a Sc4Pt2CuZn(11-20) slab in R-3m (11.5 Å slab) was studied in PBEsol, where its electron work function equals 3.67 eV.
Within r2SCAN, a Ti2CuAl(001) slab in P21/m (22.5 Å slab) is found to have an electron work function of 4.12 eV.
Within PBEsol, a TiGe(001) slab in Cmcm (5.5 Å slab) is found to have an electron work function of 4.05 eV.
A freestanding sheet of NbWTe4 in Cm (1 layer thick) was studied in LDA, where its electron work function equals 5.25 eV.
a HfRhNiSn(110) slab in F-43m (6.7 Å slab) was studied in r2SCAN+rVV10, where its electron work function equals 4.17 eV.
Within r2SCAN, a (110)-oriented film of MgSc3In2 (≈8 Å thick, In → Al substitution at the outermost In sites) is found to have an electron work function of 3.90 eV.
Within LDA, a (10-10)-oriented film of Ba2TiMnSe6 (≈12 Å thick, Se → Te substitution at the outermost Se sites) (remark: doubtful) is found to have an electron work function of 4.33 eV.
Within r2SCAN, a (110)-oriented film of Zr3Fe2Rh (thickness ≈ 9 Å, indexed as {110} in the underlying cubic cell, Ru substituted for the outermost Fe) is found to have an electron work function of 4.22 eV.
a HfTiCu3(100) slab in P4/nmm (6.3 Å slab) was studied in r2SCAN, where its electron work function equals 3.82 eV.
Within r2SCAN, the (11-20) surface of In2Ga2PSb3 in R-3m (9.9 Å film) is found to have an electron work function of 4.43 eV.
Within r2SCAN, the (100) surface of TiPtO4 in I41md (9.7 Å film) is found to have an electron work function of 6.93 eV.
a Mg2Au2Ag(101) slab in P4/mbm (11.9 Å slab) was studied in r2SCAN, where its electron work function equals 3.75 eV.
a Pt2Pd8Sn(001) slab in C2/m (11.9 Å slab) was studied in r2SCAN-L, where its electron work function equals 4.86 eV.
Within HSE06, a HfV6Sn6(10-11) slab in P6/mmm (4.1 Å slab) is found to have an electron work function of 4.54 eV.
Within r2SCAN, a UCuSb2(100) slab in P4/nmm (4.3 Å slab) is found to have an electron work function of 4.60 eV.
an YAg2Al2(110) slab in P4/nmm (6.4 Å slab) was studied in N12, where its electron work function equals 3.65 eV.
Within r2SCAN, lead at the antimony position in a sheet of CoSb2O3Br2 (Pb doping level: 25%) (remark: not the ground state; doubtful) is found to have an electron work function of 5.82 eV.
Within N12, a La3AuGa3Ge2(10-10) slab in P-62m (6.3 Å slab) is found to have an electron work function of 2.25 eV.
a BaAu3Si(11-20) slab in R3m (16.9 Å slab) was studied in PBEsol (remark: doubtful: the cells may differ in a second way, such as a distortion that only some of them made, so their differences needn't come from the stated change), where its electron work function equals 4.23 eV.
Within HSE06, a Ta2Mo(10-10) slab in P-3m1 (11.9 Å slab) is found to have an electron work function of 4.03 eV.
Within LDA, a sheet of W2N3 is found to have an electron work function of 7.25 eV.
a SrAg2GaSn(010) slab in Imm2 (4.5 Å slab) was studied in r2SCAN+SOC, where its electron work function equals 3.58 eV.
Within PBEsol, a (0001) film of Ta2WCo9 (about 12 Å thick ({111} on the underlying cubic axes)) is found to have an electron work function of 5.08 eV.
a Co2PtNi3Al6(100) slab in P2/m (18.3 Å slab) was studied in AM05 (remark: doubtful), where its electron work function equals 4.64 eV.